Calculated properties

crystal	space group	system	functional	strain energy at 15% tensile strain [meV/atom]	strain energy at 17.5% tensile strain [meV/atom]
GaAs	F-43m	ordered alloy with P on 1 of 4 As sites, neutral Ga4As3P cell of symmetry P-43m, in tension along [111], other stresses relaxed	DFT-r2SCAN	176.8	222.5